Simulation summary

elementary step RuO3* → RuO2* + O* on I-covered Ru(0001) with 5.9 preadsorbed I atoms per nm², 1.02 nm² cell
functional: r²SCAN+rVV10//rev-vdW-DF2
remark: this method puts whole depositions too far uphill
ΔE_rxn (species adsorbed separately): -1.39 eV

amorphous phase of SiO2, reaction Si-O + H2S → Si-SH + H-O of one molecule with one Si-O bond, mean over 3 typical bonds
functional: r²SCAN+rVV10
remark: this method missed its lab check on reaction energies; a learned potential made the glass
ΔE_rxn (vs. free molecule + empty glass, negative = favourable): 1.44 eV

amorphous Al2O3 with 7.2 OH/nm², reaction O-H* + Mo(MeCp)(CO)2(NO) → O-Mo(CO)2(NO)* + MeCpH (Mo(MeCp)(CO)2(NO) = dicarbonyl(methylcyclopentadienyl)(nitrosyl)molybdenum), 1.11 nm² cell
functional: r²SCAN+rVV10
remark: not checked against measurements; one patch of a glass that a learned potential made; the slab has a lower form
E(adsorbed products) − E(separated reactants): -0.07 eV
ΔE, separated reactants → separated products: 0.77 eV
ΔEr for non-interacting reactants going to non-interacting products, with the surface annealed: 0.52 eV
product desorption energy: 0.84 eV

MoCl2* + H* → MoCl* + HCl* step on the (110) surface of Mo
functional: r²SCAN+rVV10//rev-vdW-DF2
remark: this method puts whole depositions too far uphill
ΔE_rxn (species adsorbed separately): 2.67 eV

the reaction Ir(cod)(Cp)* + H* → Ir(cod)* + CpH* on Ir(211), cod: 1,5-cyclooctadiene
functional: rev-vdW-DF2
remark: this method puts whole depositions too far uphill
ΔE_rxn (species adsorbed separately): -3.40 eV

cleavage of hydrogen from surface-bound Nb(CH3)3Cl2, with Nb(CH2)(CH3)2Cl2 and H both staying adsorbed, on NbSi2(10-12) terminated by silicon
functional: r²SCAN+rVV10//rev-vdW-DF2
remark: this method puts whole depositions too far uphill; a bond is so stretched that an adsorbate may be little more than its pieces
ΔE_rxn (species adsorbed separately): -0.95 eV

bare anatase TiO2(101), etch step (*F)(*O)TiF3 → the surface without it + TiF4(g) (TiF4 leaving; once the site has reacted with 4 HF), 1.16 nm² cell
functional: r²SCAN+rVV10
remark: not checked against measurements
reaction energy to the separated products: 1.54 eV

clean TiN (100) facet, reaction MoF6 → MoF6* (between the inhibitors) at a full inhibitor layer of butanethiol (bound by BuSH → C4H9S* + ½ H2; 5.6 per nm²), less one molecule per cell,, 1.78 nm² cell
functional: r²SCAN+rVV10
remark: not checked against measurements; the inhibitors move aside, over an unknown barrier; the reference layer relaxed to a lower form
E(adsorbed products) − E(separated reactants): -3.53 eV

W (110), bare, reaction Ru(EtCp)2 → Ru(EtCp)* + EtCp* (Ru(EtCp)2 = bis(ethylcyclopentadienyl)ruthenium) at a full inhibitor layer of bis(dimethylamino)dimethylsilane (bound by SiMe2(NMe2)2 → SiC4H12N* + C2H6N*; 1.3 per nm²), 1.48 nm² cell
functional: optB88-vdW//r²SCAN+rVV10
remark: not checked against measurements; the inhibitors move aside, over an unknown barrier
E(adsorbed products) − E(separated reactants): 0.36 eV

decomposition of the BF adsorbate to B and F adatoms on rhodium (211)
functional: r²SCAN+rVV10//rev-vdW-DF2
remark: not checked against measurements; the slab's lower magnetic state isn't used
ΔE_rxn (species adsorbed separately): 0.68 eV

the reaction SiC* → C* + Si* on Al/Sc-terminated Al3Sc(111)
functional: r²SCAN+rVV10//rev-vdW-DF2
remark: not checked against measurements; an adsorbed atom has sunk below the surface
ΔE_rxn (species adsorbed separately): -1.04 eV

H loss from adsorbed C2H2 to give CHC* and H* on the Al/Ni termination of NiAl(110) after preadsorption of 3.2 I atoms nm⁻², 0.94 nm² cell
functional: optB88-vdW//rev-vdW-DF2
remark: not checked against measurements
ΔE_rxn (species adsorbed separately): 0.59 eV

amorphous MoO3 with 4.1 OH/nm² (model of the native oxide on Mo), reaction Hf(NMe2)4 → Hf(NMe2)3* + NMe2* (Hf(NMe2)4 = tetrakis(dimethylamido)hafnium) at a full inhibitor layer of acetic acid (bound by AcOH + OH* → C2H3O2* + H2O; 4.1 per nm²), 1.46 nm² cell
functional: optB88-vdW//r²SCAN+rVV10
remark: not checked against measurements; a structure isn't fully relaxed; one patch of a glass that a learned potential made; other bonds change too; the reference layer relaxed to a lower form
E(adsorbed products) − E(separated reactants): -1.41 eV

(2×1) Si(100) with H on every dimer atom, one each, etch step (*Si)2(*SiH)GeH + HCl(g) → (*Si)(*SiH)GeHCl + *SiH (HCl breaking the Ge-Si back bond; Ge in place of the reacting Si atom), 1.18 nm² cell
functional: r²SCAN+rVV10
remark: not checked against measurements
reaction energy from the separated reactants to the product: 0.12 eV

reaction Ti(N(CH3)2)3(Cp)* + H* → Ti(N(CH3)2)2(Cp)* + HN(CH3)2* on Al-terminated γ-TiAl(110)
functional: r²SCAN+rVV10//rev-vdW-DF2
remark: this method puts whole depositions too far uphill; the slab's lower magnetic state isn't used
ΔE_rxn (species adsorbed separately): -1.32 eV